{"compound": "gas-phase reaction Sb(NH2)3 → Sb(NH2)2 + NH2", "method": "PBE0-D3(BJ)", "remark": "not checked against measurements", "BDE at 298 K [kJ/mol]": 280.1, "entropy of reaction at 298 K and 1 bar [J/(mol K)]": 166}
{"compound": "electron-impact ion-pair formation from gas-phase AlH2Br giving AlHBr⁺ and H⁻", "method": "B2GP-PLYP-D3(BJ)//ωB97X-D3(BJ)", "remark": "not checked against measurements", "minimum energy thermochemically required for the reaction at 0 K [eV]": 10.21}
{"compound": "H3O⁺-assisted hydrolytic cleavage of the Si–O linkage of SiF3-OGe(OH)3 (a molecular model of SiGe oxide) in water", "system": "3 further explicit waters, etchant at 1 mol/L, associative path", "method": "LC-ωPBE-D3(BJ)/SMD//B3LYP-D4", "remark": "this method missed its lab check; the change with temperature is unreliable; probably too high, as the hydronium must stay beside the bond", "base-10 logarithm of the per-bond Eyring rate in s⁻¹ at 80 °C and an etchant concentration of 1 mol L⁻¹": 1.4, "base-10 logarithm of the per-bond Eyring rate in s⁻¹ at 160 °C and an etchant concentration of 1 mol L⁻¹": 1.4}
{"compound": "C2 on N-precovered Ru(0001) (5.9 N/nm²)", "system": "1.02 nm² cell", "method": "r²SCAN+rVV10//rev-vdW-DF2", "remark": "the same calculation in rev-vdW-DF2 missed its lab check on clean surfaces; the layer rearranges into a higher form than its reference, and a lower one may exist", "formation energy (reference species: CH4(g), H2(g)) [eV]": 4.11, "adsorption energy difference from the bare surface (positive if weaker) [eV]": 0.97}
{"compound": "gadolinium-doped GaN, rocksalt phase, doping level 8.33% of cation sites", "system": "stress-free, one quasi-random Ga44Gd4N48 cell", "method": "LDA", "remark": "the same calculation in r2SCAN+rVV10 missed its lab check", "ΔE relative to wurtzite [meV per formula unit]": 739.1}
{"compound": "N dangling bond (backed by three Ga) near the interface of Al2SiO5 on GaN(0001)", "system": "1.1 Å into the GaN from interface 2, the N face, (000-1), of GaN against Al2SiO5, total charge 0, reaction: among the atoms of N• + H2, a step that breaks N-H and forms N-H", "method": "HSE", "remark": "one path at one site in one model; the dangling bond's spin starts on another atom; not checked against measurements", "EFS − EIS [eV]": 0.00}
{"compound": "hydrogenated amorphous SiCN with 21 atomic percent hydrogen (simulated as Si46N32C26H28)", "system": "reaction Si-N + HF → Si-F + H-N of one molecule with one Si-N bond, at one 1.81 Å bond picked for a low transition state, with the attacked Si bonded to 2 N and 2 C, and the leaving N to 3 Si at angles of 95° and 130° to the bond", "method": "PBE0-D3(BJ) on r²SCAN+rVV10 geometries", "remark": "barely checked against measurements; the glass is a bond-switching model; this glass's gap and easiest reactions may be those of defects; probably about 0.2 eV too low, to judge by coupled cluster on molecules; the highest of 2 saddles", "transition-state energy relative to the gas-phase molecule and pristine glass [eV]": -0.14, "energy barrier relative to the most stable pre-reaction complex at the bond [eV]": 0.10}
{"compound": "bare rutile TiO2(110)", "system": "ordered monolayer of the phosphonic acid C8H19O3P (R-PO(OH)2 → RPO3H* + H*, R = octyl, H* on a surface anion), 2.61 molecules per nm², 1 per cell", "method": "optB88-vdW on rev-vdW-DF2 geometries", "remark": "not checked against measurements; sensitive to the slab's thickness", "monolayer formation energy per molecule from the uncoated substrate and the vapor (negative values favorable) [eV]": -3.55}
{"compound": "polar o-phase (Pca21) HfO2 (011) film with 8 layers of metal ions and vacuum on both sides", "system": "polar axis c, with 1 HF taken up on each face per 37 Å² cell", "method": "LDA on r²SCAN+rVV10 geometries", "remark": "not checked against measurements; it may have no barrier to the lower form; sensitive to the arrangement of H; only metastable", "vacuum-level shift on going from the negatively to the positively polarised face [eV]": -2.06}
{"compound": "elemental silicon", "system": "As_Si–As_Si, in its lowest form at each charge", "method": "HSE", "remark": "the pair may not be bound", "formation energy change ΔE_form at the VBM for defect charge +2 and a -1.5% hydrostatic change in cell volume [meV]": 53, "formation energy change ΔE_form at the VBM for defect charge +2 and a +1.5% hydrostatic change in cell volume [meV]": -52, "formation energy relative to the unstrained crystal at -2% biaxial strain in the (001) plane, most stable orientation, defect charge +2, Fermi energy at the valence band edge [meV]": 274, "formation energy relative to the unstrained crystal at +2% biaxial strain in the (001) plane, most stable orientation, defect charge +2, Fermi energy at the valence band edge [meV]": 244, "strain-induced shift in formation energy for the lowest-energy defect orientation, uniaxial stress along [110], -1% strain, q = +2, EF = E_VBM [meV]": 167, "strain-induced shift in formation energy for the lowest-energy defect orientation, uniaxial stress along [110], +1% strain, q = +2, EF = E_VBM [meV]": 57}
{"compound": "dissociation of adsorbed SiFCH3 into SiCH3* and F* on Si-terminated TaSi2(10-12)", "method": "harmonic transition-state theory on rev-vdW-DF2", "remark": "this method missed its lab check on barriers; the surface itself rearranges", "base-10 logarithm of the forward reaction rate constant in s⁻¹ at 200 °C": 10.4, "base-10 logarithm of the forward reaction rate constant in s⁻¹ at 300 °C": 10.7, "base-10 logarithm of the forward reaction rate constant in s⁻¹ at 400 °C": 11.0, "log10 of the reverse reaction rate per site in s⁻¹ at unit coverages and 300 °C": 7.5}
{"compound": "chlorine incorporated in place of oxygen in the amorphous Ga2O3 network", "system": "at an O site originally bonded to Ga at 1.86 Å, Ga at 1.86 Å, Ga at 1.91 Å", "method": "HSE06 (relaxed in HSE06)", "remark": "a learned potential made the glass; not checked against measurements; one site in one model; the ion has left its site, so it's more like an interstitial near a neutral vacancy; includes a lasting rearrangement of the glass", "charge-state transition level (+/-) under the CBM [eV]": -0.02}
{"compound": "clean Mo(110)", "system": "reaction toluidine → C7H8N* + H* (by C-H scission; toluidine = p-toluidine), 1.12 nm² cell, gas at 10 Pa", "method": "transition-state theory on rev-vdW-DF2//r²SCAN+rVV10", "remark": "this method missed its lab check on sticking probabilities", "common logarithm of the net per-site reaction rate in s⁻¹ at 150 °C, competition from other reactions ignored": 4.4, "common logarithm of the net per-site reaction rate in s⁻¹ at 250 °C, competition from other reactions ignored": 4.3, "common logarithm of the net per-site reaction rate in s⁻¹ at 350 °C, competition from other reactions ignored": 4.3, "common logarithm of the net per-site reaction rate in s⁻¹ at 450 °C, competition from other reactions ignored": 4.3}
{"compound": "P42/mnm SnO2 with [Ta_Sn] = 1.7×10²¹ cm⁻³ (6.25% of Sn sites)", "system": "periodic array of neutral dopants, at the undoped r2SCAN lattice, no spin-orbit coupling", "method": "r²SCAN", "remark": "not checked against measurements", "EF − EC (undoped host with the same number of electrons in jellium) [eV]": 1.587}
{"compound": "gas-phase reaction MoCpMe(CO)3 → MoCp(CO)3 + Me", "method": "PBE0-D3(BJ)", "BDE at 298 K [kJ/mol]": 187.0, "entropy of reaction at 298 K and 1 bar [J/(mol K)]": 170}
{"compound": "reaction Co(tmeda)Cl* → CoCl* + tmeda* on Al/Co-terminated CoAl(110)", "system": "tmeda: tetramethylethylenediamine", "method": "harmonic transition-state theory on RPBE//rev-vdW-DF2", "remark": "only an estimate, as no saddle converged", "base-10 logarithm of the forward reaction rate constant in s⁻¹ at 200 °C": 7.7, "base-10 logarithm of the forward reaction rate constant in s⁻¹ at 300 °C": 8.6, "base-10 logarithm of the forward reaction rate constant in s⁻¹ at 400 °C": 9.2}
{"compound": "isolated system of one neutral phosphorus atom and one neutral palladium atom", "system": "lowest electronic state found, head-on collision, by centre-of-mass energy", "method": "scalar-relativistic MP2", "remark": "not checked against measurements", "distance of closest approach at 1000 eV [angstrom]": 0.541, "distance of closest approach at 3000 eV [angstrom]": 0.3697}
{"compound": "tetragonal (P42/nmc) Hf0.5Zr0.5O2 co-doped with La on 3.12% and Gd on 3.12% of the cation sites, with compensating vacancies on 1.56% of the O sites", "system": "stress-free, one quasi-random Hf15Zr15LaGdO63 cell", "method": "r²SCAN+rVV10", "remark": "the tetragonal cell is distorted, and is tetragonal only on average", "mean Bader charge on La atoms [e]": 2.15, "mean Bader charge on Hf atoms [e]": 2.73, "mean Bader charge on Zr atoms [e]": 2.69, "mean Bader charge on Gd atoms [e]": 2.22, "mean Bader charge on O atoms [e]": -1.36}
{"compound": "isolated system of one neutral aluminum atom and one neutral vanadium atom", "system": "lowest electronic state found, head-on collision, by centre-of-mass energy", "method": "scalar-relativistic LDA", "remark": "not checked against measurements", "distance of closest approach at 1 eV [angstrom]": 1.765, "distance of closest approach at 3 eV [angstrom]": 1.638, "distance of closest approach at 10 eV [angstrom]": 1.402, "distance of closest approach at 30 eV [angstrom]": 1.161, "distance of closest approach at 100 eV [angstrom]": 0.907, "distance of closest approach at 300 eV [angstrom]": 0.649}
{"compound": "complex between the products SiF(OCH3)2(CH2CH2CH3) and Si(OCH3)(OSiH3)3 of the gas-phase reaction of Si(OCH3)3(CH2CH2CH3) with SiF(OSiH3)3", "system": "singlet; second reactant: a molecular model of a fluoride; surface modeled: silica", "method": "r²SCAN-D4//ωB97X-D3(BJ)", "remark": "not checked against measurements", "enthalpy minus the summed enthalpies of the isolated reactants, all at 298 K [kJ/mol]": -37.9}
{"compound": "gas-phase dissociative ionization e⁻ + AlH3(thf) → AlH2(thf) + H⁺ + 2 e⁻", "system": "thf: tetrahydrofuran", "method": "CCSD(T)//ωB97X-D3(BJ)", "remark": "not checked against measurements", "minimum energy thermochemically required for the reaction at 0 K [eV]": 17.32}
{"compound": "F on O's site in amorphous In-Ga-Zn oxide (In:Ga:Zn = 2:1:1)", "system": "at an O site originally bonded to Ga at 1.79 Å, Zn at 1.93 Å, In at 2.08 Å, Fermi level at the conduction band minimum, against ½F2 and ½O2", "method": "HISS", "remark": "a learned potential made the glass; not checked against measurements; one site in one model", "energy required to form the defect in charge state +1 [eV]": -0.63, "energy required to form the defect in charge state -1 [eV]": 1.56}
{"compound": "B-diniobium pentoxide", "space_group": "C2/c, no. 15", "system": "Cu_i, in the growth that favours it most, with chemical potentials relative to the elements of 0 eV for Cu", "method": "r²SCAN with HSE06 band edges", "remark": "a lower state may be missing; not checked against measurements", "defect formation energy at the valence band maximum (q = +4) [eV]": -6.60, "defect formation energy at the valence band maximum (q = +3) [eV]": -6.07, "defect formation energy at the valence band maximum (q = +2) [eV]": -4.56, "defect formation energy at the valence band maximum (q = +1) [eV]": -2.13, "defect formation energy E^f for a mid-gap Fermi level [eV]": -0.50}
{"compound": "the reaction Mo(CH3NCH2)* → Mo* + CH3NCH2* on Si-terminated tetragonal MoSi2(112)", "method": "r²SCAN+rVV10//rev-vdW-DF2", "remark": "this method puts whole depositions too far uphill", "energy of reaction with all species adsorbed separately [eV]": 0.86}